First-principles data

We ran DFT-r2SCAN on Hf-site Tc in monoclinic hafnium dioxide (spin state with total moment 1 μB for defect charge +2 and 2 μB for defect charge +1) (remark: such values missed their lab check) and found that its ΔE_rel at q = +2, initial geometry q = +1 is 0.77 eV, its Huang-Rhys parameter for charge state +2, from the relaxed geometry of charge state +1 is 18, its effective vibrational energy ħΩ of the charge +2 state along the +2/+1 configuration coordinate is 33 meV, its ΔE_rel at q = +1, initial geometry q = +2 is 0.86 eV, its Huang-Rhys parameter for charge state +1, from the relaxed geometry of charge state +2 is 21 and its effective vibrational energy ħΩ of the charge +1 state along the +2/+1 configuration coordinate is 34 meV.